First-principles data

formula, symmetry, system, theory, remark, result
ruthenium, "P6₃/mmc, #194", "Br–vacancy complex, vacancies in equilibrium, under 1 bar of Br2, if no compound forms", PBEsol on rescaled r²SCAN geometries, not checked against measurements, log₁₀ solubility of Br (Br/host atomic ratio) at 100 °C -52.8; log₁₀ solubility of Br (Br/host atomic ratio) at 400 °C -30.9; log₁₀ solubility of Br (Br/host atomic ratio) at 800 °C -20.6
a-In–Ga–Zn–O with cation ratio In:Ga:Zn = 1:1:4, -, "Ga atom (bonded to 4 O; 3.79 Å from the defect) at interstitial H (charge -1; as H on metal; nearest metals Zn at 1.7 Å, Zn at 1.8 Å, Zn at 2.4 Å, Zn at 2.6 Å and Zn at 2.6 Å)", r²SCAN, such values missed their lab check; a learned potential made the glass; usually not the lowest form at this charge, ⁷¹Ga NMR quadrupolar coupling parameter C_Q 11.6 MHz; asymmetry η_Q of the quadrupole coupling tensor 0.69
Si substituting for Al at the NiAl(110)/Ta-terminated WC-type TaN(0001) coincidence interface, -, "one solute atom per 1.51 nm², matched at 13:20 surface cells, rotated by 16.1°, TaN strained by 1.5% and -0.6%", r²SCAN, "this method missed its lab check; an idealized interface, with no sites tried inside the TaN; the host has moments that may be an artifact; the conductor would break within itself first", "Rice-Wang embrittlement energy per solute atom, signed negative for embrittlers and positive for cohesion enhancers, solute ending up on the NiAl fracture surface 0.48 eV; change in interfacial work of separation ΔW_sep per area, solute on the NiAl side after fracture 0.05 J m-2"
gas-phase reaction Si(OCH3)3(CH2CH2CH3) + SiH3OH → Si(OCH3)2(OSiH3)(CH2CH2CH3) + CH3OH, -, "second reactant: a molecular model of a lone silanol, in its smallest model; surface modeled: silica", ωB97X-D3(BJ), -, "entropy of activation at 298 K and 1 bar (singlet pathway, from separated reactants) -200.8 J/(mol K); zero-point energy of the singlet transition state relative to the separated reactants 1.1 kJ/mol"
O-doped Σ9 (221)[11̄0] symmetric tilt grain boundary in fcc Rh, -, "interstitial, 1.15 solute atoms per nm²", LAK + Landauer transport, the same calculation in r2SCAN missed its lab check on pure metals' clean boundaries; may not be converged, RA_doped − RA_clean 0.032 fΩ m²; RA product 0.429 fΩ m²; R̄ 49.4 %; G/A (Landauer) 1.151 ×10¹⁵ S/m²
ZnF₂/Ir(111), -, -, r²SCAN+rVV10//rev-vdW-DF2, the same calculation in rev-vdW-DF2 missed its lab check on binding energies, "ΔG of adsorption at 200 °C and a pressure of 10 Pa, harmonic adsorbate model -0.68 eV; ΔG of adsorption at 300 °C and a pressure of 10 Pa, harmonic adsorbate model -0.46 eV; ΔG of adsorption at 400 °C and a pressure of 10 Pa, harmonic adsorbate model -0.25 eV"
2H-WS2, P63/mmc, Ga on W's site, HSE06, -, nearest-neighbor Ga-S distance (charge state 0) 2.43 Å; magnitude of the Ga displacement from its lattice site for defect charge 0 0.05 Å; nearest-neighbor Ga-S distance (charge state -1) 2.41 Å; magnitude of the Ga displacement from its lattice site for defect charge -1 0.03 Å; nearest-neighbor Ga-S distance (charge state -2) 2.40 Å; magnitude of the Ga displacement from its lattice site for defect charge -2 0.04 Å
the gas-phase reaction [InCl2(OEt)]2 → 2 InCl2(OEt), -, -, ωB97M-V//PBE0-D3(BJ), not checked against measurements, dissociation enthalpy ΔH at 298 K 245.7 kJ/mol; ΔG_r at 298 K and 1 bar 183 kJ/mol; ΔG_r at 500 K and 1 bar 138 kJ/mol; ΔG_r at 700 K and 1 bar 94 kJ/mol
amorphous Ga-Zn oxide (Ga:Zn = 1:2), -, "Ga atom (bonded to 5 O at 1.84 to 2.01 Å), defect-free, quenched sample 1", HSE06 on r²SCAN geometries, such values missed their lab check; a learned potential made the glass, ⁷¹Ga NMR quadrupolar coupling parameter C_Q 10.8 MHz
a-In–Ga–Zn–O with cation ratio In:Ga:Zn = 3:1:1, -, "In atom (bonded to 5 O; 3.25 Å from the defect) at interstitial H (charge -1; as H on metal; nearest metals In at 1.8 Å, Ga at 1.9 Å, In at 2.8 Å, In at 3.0 Å and In at 3.2 Å)", HSE06 on r²SCAN geometries, "such values missed their lab check, which had only other elements; a learned potential made the glass; usually not the lowest form at this charge", ¹¹⁵In quadrupolar coupling constant C_Q 140 MHz
gaseous RhF(NH2), -, name: amidofluororhodium, B2GP-PLYP-D3(BJ)//ωB97X-D3(BJ), not checked against measurements; a ground state's spin is unsure, vertical ionisation energy (VIE) 9.42 eV; EA (vertical) 1.98 eV; electron affinity (adiabatic) 2.10 eV
a-InGaZnO₄ model prepared by cooling at 3 K/ps, -, "In atom (bonded to 5 O at 2.06 to 2.31 Å) (the lower in coupling of 2 such), defect-free, quenched sample 5", LAK on r²SCAN geometries, "such values missed their lab check, which had only other elements; a learned potential made the glass", ¹¹⁵In quadrupolar coupling constant C_Q 195 MHz
"Mo-doped β-Ga₂O₃ (C2/m, 1.67% of Ga sites substituted, 6.3×10²⁰ cm⁻³)", -, "periodic array of neutral dopants, site beside 6 O, at the undoped r2SCAN lattice, no spin-orbit coupling", LAK on r²SCAN geometries, not checked against measurements, magnetic moment per dopant atom 3 μ_B; Mo local moment 2.54 μ_B; magnetic moment on the neighbours of Mo 0.13 μ_B
graphite(0001), -, "one impact of a neutral 5 eV Ar atom, incident at 60° from the normal, on a line that passes 1.62 Å from C at the top and 0.99 Å from C at the top, slab at 0 K, at the moment of the greatest force on the projectile", r²SCAN molecular dynamics, "one trajectory, not a mean", "F_net on the projectile 3.3 eV/Å; instantaneous distance of the projectile from the nearest carbon atom 2.45 Å; projectile position along the inward surface normal, with the highest host atom as zero -2.30 Å"
"hydroxylated monoclinic ZrO2(-111), with 4.5 bridging OH per nm²", -, "reaction O-Zr(C5H5)(NMe2)2* → O-Zr(C5H5)(NMeCH2)* + HNMe2 (hydrogen transfer between ligands; following O-H* + ZrCp(NMe2)3 → O-Zr(C5H5)(NMe2)2* + HNMe2; the grafted Zr is bonded to two O of the surface), 1.33 nm² cell", r²SCAN+rVV10, -, net Bader charge of the reacting C atom at the saddle point -0.05 e; net Bader charge of the reacting H atom at the saddle point 0.31 e; net Bader charge of the reacting N atom at the saddle point -1.16 e
Si(111) with one H bonded to every outermost Si atom, -, "etch step (*Si)SiH2(OH) + HF(g) → *SiH + SiH2F(OH)(g) (HF breaking the last Si-Si back bond), 1.15 nm² cell", ωB97M-V//r²SCAN+rVV10 with a CCSD(T) cluster correction, r2SCAN+rVV10 missed its lab check on barriers, energy barrier from the adsorbed state 1.82 eV; transition-state energy relative to the separated reactants 1.43 eV; reverse activation energy from the adsorbed products 2.92 eV